{"compound": "indium telluride (In3Te2)", "space_group": "R-3m, rhombohedral", "method": "vdW-DF3-opt2", "net magnetic moment [μB/atom]": 0.00}
{"compound": "Ag2MnSiS4", "space_group": "I-4, tetragonal", "method": "derived from Berry phases under strain for piezoelectricity (r2SCAN, with HSE06's ε∞)", "sensing figure of a clamped film [GV/m]": 6.2}